Simulation summary

formula  system  theory  remark  result
gaseous Ru(acac)  name: (acetylacetonato)ruthenium  G0W0@ωB97X-D3(BJ)//ωB97X-D3(BJ)  not checked against measurements; a ground state's spin is unsure  electron binding energy of occupied level 1, numbered downward from the highest with degenerate levels taken together 6.6 eV; electron binding energy of occupied level 2, numbered downward from the highest with degenerate levels taken together 6.8 eV; electron binding energy of occupied level 3, numbered downward from the highest with degenerate levels taken together 7.0 eV; electron binding energy of occupied level 4, numbered downward from the highest with degenerate levels taken together 7.4 eV; electron binding energy of occupied level 5, numbered downward from the highest with degenerate levels taken together 8.8 eV; electron binding energy of occupied level 6, numbered downward from the highest with degenerate levels taken together 10.5 eV
gaseous SnF2Br2  name: dibromodifluorotin  G0W0@ωB97X-D3(BJ)//ωB97X-D3(BJ)  -  electron binding energy of occupied level 1, numbered downward from the highest with degenerate levels taken together 11.9 eV
gaseous As(OMe)2  name: dimethoxoarsenic  G0W0@ωB97X-D3(BJ)//ωB97X-D3(BJ)  not checked against measurements  electron binding energy of occupied level 1, numbered downward from the highest with degenerate levels taken together 8.0 eV; electron binding energy of occupied level 2, numbered downward from the highest with degenerate levels taken together 10.3 eV; electron binding energy of occupied level 3, numbered downward from the highest with degenerate levels taken together 10.8 eV; electron binding energy of occupied level 4, numbered downward from the highest with degenerate levels taken together 10.9 eV; electron binding energy of occupied level 5, numbered downward from the highest with degenerate levels taken together 11.8 eV; electron binding energy of occupied level 6, numbered downward from the highest with degenerate levels taken together 11.9 eV
gaseous SiCl(OMe)2  name: chlorodimethoxosilicon  G0W0@ωB97X-D3(BJ)//ωB97X-D3(BJ)  not checked against measurements  electron binding energy of occupied level 1, numbered downward from the highest with degenerate levels taken together 8.5 eV; electron binding energy of occupied level 2, numbered downward from the highest with degenerate levels taken together 11.3 eV; electron binding energy of occupied level 3, numbered downward from the highest with degenerate levels taken together 11.7 eV; electron binding energy of occupied level 4, numbered downward from the highest with degenerate levels taken together 11.9 eV; electron binding energy of occupied level 5, numbered downward from the highest with degenerate levels taken together 12.1 eV; electron binding energy of occupied level 6, numbered downward from the highest with degenerate levels taken together 12.5 eV
gaseous MoCpBr  name: bromo(cyclopentadienyl)molybdenum  G0W0@ωB97X-D3(BJ)//ωB97X-D3(BJ)  not checked against measurements  electron binding energy of occupied level 1, numbered downward from the highest with degenerate levels taken together 6.6 eV; electron binding energy of occupied level 2, numbered downward from the highest with degenerate levels taken together 7.4 eV; electron binding energy of occupied level 3, numbered downward from the highest with degenerate levels taken together 7.5 eV; electron binding energy of occupied level 4, numbered downward from the highest with degenerate levels taken together 7.7 eV; electron binding energy of occupied level 5, numbered downward from the highest with degenerate levels taken together 9.9 eV; electron binding energy of occupied level 6, numbered downward from the highest with degenerate levels taken together 10.5 eV
gaseous WF6  name: tungsten hexafluoride  G0W0@ωB97X-D3(BJ)//ωB97X-D3(BJ)  not checked against measurements  electron binding energy of occupied level 1, numbered downward from the highest with degenerate levels taken together 15.6 eV; electron binding energy of occupied level 2, numbered downward from the highest with degenerate levels taken together 16.3 eV; electron binding energy of occupied level 3, numbered downward from the highest with degenerate levels taken together 17.1 eV; electron binding energy of occupied level 4, numbered downward from the highest with degenerate levels taken together 18.7 eV; electron binding energy of occupied level 5, numbered downward from the highest with degenerate levels taken together 18.8 eV; electron binding energy of occupied level 6, numbered downward from the highest with degenerate levels taken together 19.6 eV
gaseous GeH(NH2)2  name: diamidohydridogermanium  G0W0@ωB97X-D3(BJ)//ωB97X-D3(BJ)  not checked against measurements  electron binding energy of occupied level 1, numbered downward from the highest with degenerate levels taken together 7.6 eV; electron binding energy of occupied level 2, numbered downward from the highest with degenerate levels taken together 9.6 eV; electron binding energy of occupied level 3, numbered downward from the highest with degenerate levels taken together 10.3 eV; electron binding energy of occupied level 4, numbered downward from the highest with degenerate levels taken together 10.6 eV; electron binding energy of occupied level 5, numbered downward from the highest with degenerate levels taken together 11.4 eV; electron binding energy of occupied level 6, numbered downward from the highest with degenerate levels taken together 12.2 eV
gaseous AlMe2(dmae)  name: (2-dimethylaminoethoxo)dimethylaluminium  G0W0@ωB97X-D3(BJ)//ωB97X-D3(BJ)  -  electron binding energy of occupied level 1, numbered downward from the highest with degenerate levels taken together 9.0 eV